Computed values

HSE06 hybrid DFT run on C1 N4 Si2 [Aea2, No. 41], Nb dopant on a Si site, chemical potentials referenced to the elemental phases (remark: a hybrid suits this metal reservoir poorly; not checked against measurements) finished: defect formation energy with EF halfway between the VBM and CBM = 2.30 eV, preferred defect charge q with the electron chemical potential at mid-gap = 0.00 e, formation energy at the VBM for charge state +1 = -0.35 eV, formation energy at the VBM for charge state 0 = 2.30 eV, formation energy at the VBM for charge state -1 = 6.35 eV, formation energy at the VBM for charge state -2 = 11.44 eV
HSE06 hybrid DFT run on orthorhombic Sb2Se3 [Pnma], Ca on Sb's site, on the 4c site with 6 Se neighbours at a mean 2.95 Å, with the pure elements as reservoirs (remark: not checked against measurements) finished: defect formation energy with EF halfway between the VBM and CBM = -3.51 eV, preferred defect charge q with the electron chemical potential at mid-gap = -1 e, formation energy at the VBM for charge state +1 = -3.57 eV, formation energy at the VBM for charge state -1 = -2.79 eV
rev-vdW-DF2 with HSE06 band edges run on InAlP2 [P-4m2], interstitial Mo, with the pure elements as reservoirs (remark: a lower state may be missing; not checked against measurements) finished: defect formation energy with EF halfway between the VBM and CBM = 3.47 eV, preferred defect charge q with the electron chemical potential at mid-gap = 0.00 e
rev-vdW-DF2 with HSE06 band edges run on Ge4SeS3 [P-1], Hf on Ge's site, an ordered alloy, on the 2i site with 3 S neighbours at a mean 2.44 Å, with the pure elements as reservoirs (remark: not checked against measurements) finished: defect formation energy with EF halfway between the VBM and CBM = -0.98 eV, preferred defect charge q with the electron chemical potential at mid-gap = 2 e